Formula	Space group	Theory	Remark	K0 [GPa]
ordered InTe0.5Se0.5	P4/mmm	r²SCAN	-	50
PtPdSi	I-4m2	SevenNet-l3i5 (machine-learned potential)	doubtful	206
ordered Sc0.5In0.5N	C2/m	PET-MAD-S 1.6 (machine-learned potential)	-	193
Pb2GeSi9C12	P3m1	PET-MAD-S 1.6 (machine-learned potential)	-	195
Al2GaInO6	R3	r²SCAN	-	223
Al3Ti4Si4Ge	C2	PET-OMat-S (machine-learned potential)	-	117
ordered Mg0.25Zn0.75O	P-43m	GGA-PBEsol	-	138
Zr3CN2	I4/mmm	GGA-PBE	-	240